Computed values

PET-OMat-S (machine-learned potential) gives GaAlSb2 (Pmm2) a heat of formation of -0.14 eV per atom.
rSCAN predicts that Rb2ZnCl4 (I4/mmm) (remark: doubtful: it includes the strain energy of another functional's geometry) has a heat of formation of -1.86 eV per atom.
r²SCAN gives Ga5P2As3 (I-4m2) a heat of formation of -0.48 eV per atom.
PET-MAD-S 1.6 (machine-learned potential) gives Au2AgZn4 (R-3m) a heat of formation of -0.17 eV per atom.
LDA+SOC predicts that Sb4AlP4As (I-4m2) (remark: doubtful: it includes the strain energy of another functional's geometry) has a heat of formation of 0.24 eV per atom.
r²SCAN predicts that ZrNiAuAl (P-3m1) has a heat of formation of -0.64 eV per atom.
optB88-vdW predicts that SnWMoSe6 (Cm) has a heat of formation of -0.35 eV per atom.
GGA-PBEsol gives Mg3Sc3Cu2 (P-62m) a heat of formation of -0.11 eV per atom.
GGA-PBEsol gives Ti4V2C3 (P31m) a heat of formation of -0.59 eV per atom.
GGA-PBEsol gives V4CP2N (P-3m1) a heat of formation of -0.92 eV per atom.
PET-MAD-S 1.6 (machine-learned potential) gives Cd6Te5Se (P31m) a heat of formation of -0.61 eV per atom.
GGA-PBEsol gives CaMg2Sb2 (P-3m1) a heat of formation of -0.72 eV per atom.
PBEsol+D3(BJ) gives LuFClI (R3m) a heat of formation of -2.79 eV per atom.
GGA-PBEsol predicts that CsAsN2 (Fd-3m) has a heat of formation of 0.22 eV per atom.
LDA gives In2Al2N3As (Cmm2) (remark: doubtful: it includes the strain energy of another functional's geometry) a heat of formation of -0.50 eV per atom.
r²SCAN gives Ag2InGaSe2Te2 (C2) a heat of formation of -0.43 eV per atom.